r2SCAN+D3(BJ) predicts that SnBiSe3 (space group R-3, #148) has an a of 7.030 angstrom, a unit-cell edge length c of 20.59 angstrom, a theoretical density of 6.385 g cm⁻³, a mean nearest-neighbor separation of 2.640 angstrom and an average nearest-neighbor distance around Bi (CN = 6) of 2.986 angstrom.
r2SCAN predicts that Ti-site Zr in Li2TiTeO6 (space group R3, #146) (1 in 4) has an a of 5.078 angstrom, a unit-cell edge length c of 13.53 angstrom, a ⟨d_NN⟩ (dopant site, 6-fold coordination) of 2.065 angstrom and a ΔV_atom/V_atom of 2.273 %.
PBEsol predicts that Ti7Co6 (space group R-3m, #166) has an a of 4.865 angstrom, a unit-cell edge length c of 24.56 angstrom, a theoretical density of 6.815 g cm⁻³, a mean nearest-neighbor separation of 2.463 angstrom and an average nearest-neighbor distance around Co (CN = 12) of 2.579 angstrom.
r2SCAN gives Si-site Al (site 1 of 2) in HfSiC2 (space group P63mc, #186) (8.33% Al) an a of 3.312 angstrom, a unit-cell edge length c of 22.17 angstrom, a ⟨d_NN⟩ (dopant site, 4-fold coordination) of 2.091 angstrom and a ΔV_atom/V_atom of 0.705 %.